First-principles data

## HfZr2N4 (space group I-42d)
GGA-PBE results
remark: doubtful: it includes the strain energy of another functional's geometry
enthalpy of mixing ΔH_mix from the I-43d end members Hf₃N₄ and Zr₃N₄: 0.886 meV atom⁻¹